Computed values

Compound; Symmetry; System; Functional; Remark; Result
tetragonal chromium ruthenium silicide CrRu₅Si₄; P4/mmm, No. 123; neutral ruthenium vacancy (site 2 of 3), 40-atom simulation cell; DFT (PBEsol); not the ground state; "density of states within about 0.4 eV of the Fermi level 0.468 states/eV per atom; spin polarisation near the Fermi level 25.72 %; net spin moment of the cell 7.418 μB; largest spin moment on one atom 1.846 μB"
tetragonal Ag₂CdI₄; I-42m, No. 121; -; HISS; -; calculated band gap 3.39 eV
monoclinic V-W-Cr compound V₃WCr; C2/m, No. 12; (001) surface plane, 5.8 Å slab; hybrid DFT (HSE06); -; density of states within about 0.2 eV of the Fermi level 0.565 states/eV per atom
Ta2Nb4Si5; C2/c; neutral Nb-on-Ta antisite, 44-atom cell, from the pure elements; r²SCAN+SOC; doubtful: it includes the strain energy of another functional's geometry; formation energy -0.14 eV
monoclinic Ni-Pd-Au-In compound Ni₃PdAu₃In₂; Cm, No. 8; -; MACE-MPA-0 (machine-learned potential); -; "transverse speed of sound in a polycrystal 1.567 km/s; elastic Debye temperature 209.9 K"
hexagonal Ru-Ir compound Ru₃Ir; P-6m2, No. 187; (11-20) surface plane, 5.4 Å slab; DFT (r2SCAN); -; work function 4.61 eV
trigonal tantalum niobium molybdenum carbide TaNbMo₂C₂; P3m1, No. 156; -; DFT (LDA); -; density of states within about 0.4 eV of the Fermi level 0.389 states/eV per atom
Y3Au2Zn3; -; (010) film, about 10 Å thick (on the ordered crystal's own axes); hybrid DFT (HSE06); -; work function 3.15 eV
tetragonal Ru-Ni-Cu-Al compound RuNiCuAl₂; I4mm, No. 107; (100) surface plane, 8.9 Å slab; DFT (PBEsol); -; work function 4.16 eV
monoclinic Sr₆AsP₃; Cm, No. 8; -; DFT (PBEsol); -; mean electron effective mass 0.43 m_e
hexagonal La-Ni-Bi compound LaNiBi; P6₃/mmc, No. 194; indium substituting for bismuth, 1/12 substitution; r²SCAN+SOC; doubtful: it includes the strain energy of another functional's geometry; substitution energy 0.96 eV
monoclinic MoVSeTe₃; C2/m, No. 12; 2D sheet, 2-layer; rVV10; -; work function 5.01 eV
orthorhombic barium lanthanum silicide BaLaSi₂; Cmcm, No. 63; (100) surface plane, 4.6 Å slab; DFT (r2SCAN); -; work function 2.83 eV
CaNi5Al7; C2; Si substituting for Al (next to 6 Al and 4 Ni), 1 in 14; MACE-MPA-0 (machine-learned potential); -; substitution energy -0.10 eV
tetragonal Nb-Fe-Rh compound NbFeRh₆; P4/mmm, No. 123; nickel substituting for iron, 1/4 substitution; r²SCAN+rVV10; doubtful: it includes the strain energy of another functional's geometry; substitution energy 0.84 eV
orthorhombic Mo-Rh-Ni compound MoRh₂Ni; Amm2, No. 38; -; HSE12; -; density of states within about 0.4 eV of the Fermi level 0.447 states/eV per atom
cubic Nb-W-Mo compound NbW₂Mo; Fm-3m, No. 225; (110) surface plane, 11.2 Å slab; DFT (PBEsol); -; surface energy 3.25 J/m2
rhombohedral magnesium cadmium telluride Mg₄CdTe₅; R3m, No. 160; (11-20) surface plane, 4.6 Å slab; SCAN; -; ionization energy 6.06 eV
monoclinic Co-Pd-Pt-Mn compound Co₂Pd₂PtMn₄; C2/m, No. 12; -; TM; doubtful: it includes the strain energy of another functional's geometry; energy of mixing from Co2Pd3Mn4 and Co2Pt3Mn4 in the C2/m structure -5.101 meV/atom
Cd3SnS4; P4/mmm; neutral S vacancy (next to 5 Cd and 1 Sn), 32-atom cell; DFT (PBEsol); -; density of states within about 0.4 eV of the Fermi level 0.157 states/eV per atom
WC-type NbN; P-6m2; La substituting for Nb, 1 in 18; DFT (r2SCAN); -; density of states within about 0.4 eV of the Fermi level 0.216 states/eV per atom
rhombohedral Y-Ru-Ir compound Y₄RuIr₂; R-3m, No. 166; neutral iridium self-interstitial, 28 atoms per supercell, pure elements as reference; vdW-DF; doubtful: it includes the strain energy of another functional's geometry; formation energy -1.15 eV
nickel silicide NiSi; -; (001)-oriented film, thickness ~8 Å, Pd replacing the outermost Ni atoms; DFT (PBEsol); -; calculated band gap 0.00 eV
tantalum sulfide Ta₅S₈; -; tungsten substituting for tantalum (site 1 of 3) in a sheet, 1/10 substitution; vdW-DF2; -; work function 6.09 eV